Computed values

We ran DFT-r2SCAN on YV2B6 (P6/mmm, no. 191) and found that its single-crystal elastic constant C11 is 547 GPa, its single-crystal elastic constant C12 is 52.8 GPa, its single-crystal elastic constant C13 is 85.2 GPa, its single-crystal elastic constant C33 is 334 GPa and its single-crystal elastic constant C44 is 167 GPa. When LiCuZrSeS2 (Cmcm) is calculated with DFT-r2SCAN, the average QTAIM atomic volume of Li is 4.3 Å3, the average QTAIM atomic volume of Cu is 12.7 Å3, the average QTAIM atomic volume of Zr is 12.7 Å3, the average QTAIM atomic volume of Se is 29.7 Å3 and the average QTAIM atomic volume of S is 28.0 Å3.